## H atom in an interstitial position near the boundary between orthorhombic Hf₀.₅Zr₀.₅O₂(100) and amorphous SiO₂, 4.1 Å into the orthorhombic Hf0.5Zr0.5O2 from interface 2, bonded to 1 O at charge +1, bonded to 1 Hf + 2 Zr at charge -1, Fermi level at the VBM of orthorhombic Hf0.5Zr0.5O2, against H2 molecules
HISS results
remark: one site in one model; not checked against measurements
formation energy (charge -1): 5.85 eV

## adsorbed CH₃CH(C)OH on Co(0001)
RPBE//rev-vdW-DF2 results
remark: the same calculation in rev-vdW-DF2 missed its lab check
formation energy (against CH4(g), H2O(g) and H2(g)): 3.93 eV

## Ir(CH2CHCH2)(CH2CHCH) adsorbed on Si-terminated IrSi(011) (axes b < a < c)
r2SCAN+rVV10//rev-vdW-DF2 results
remark: the same calculation in rev-vdW-DF2 missed its lab check
formation energy (against Ir(s), CH4(g) and H2(g)): 5.39 eV

## interstitial C near the interface of SiO2 on the polar faces of 4H-SiC, 1.0 Å into the amorphous SiO2 from interface 1, the Si face, (0001), of 4H-SiC against SiO2, bonded to 1 H + 1 O + 1 Si at charge +2, bonded to 1 O + 3 Si at charge -2, Fermi level at the VBM of 4H-SiC, against graphite
HISS results
remark: one site in one model; includes a wider rearrangement of the stack; not checked against measurements
formation energy (charge -1): 7.82 eV

## CHCN adsorbate on a Ni/Si-terminated NiSi(010) slab (bulk axes b < a < c)
optB88-vdW//rev-vdW-DF2 results
remark: the same calculation in rev-vdW-DF2 missed its lab check
formation energy (against CH4(g), NH3(g) and H2(g)): 3.03 eV

## H_i near the a-Al₂O₃/a-InGaZn₄O₇ interface, site in a-InGaZn₄O₇ at 1.2 Å from interface no. 1, bound to 1 O in the +1 state and to 1 In in the -1 state, Fermi energy at the a-InGaZn₄O₇ valence band edge, vs. H₂ molecules
HSE06 results
remark: one site in one model; not checked against measurements
formation energy (charge 0): 2.48 eV
formation energy (charge -1): 4.17 eV

## Al(N(CH3)2)(iPr-amd) adsorbed on Al-terminated θ-CuAl2(001), iPr-amd: N,N'-diisopropylacetamidinate
RPBE//rev-vdW-DF2 results
remark: the same calculation in rev-vdW-DF2 missed its lab check
formation energy (against Al(s), CH4(g), NH3(g) and H2(g)): 9.42 eV

## Si-terminated MoSi₂(10-11) slab (hexagonal bulk structure) with MoO adsorbed
optB88-vdW//rev-vdW-DF2 results
remark: the same calculation in rev-vdW-DF2 missed its lab check
formation energy (against Mo(s), H2O(g) and H2(g)): -0.61 eV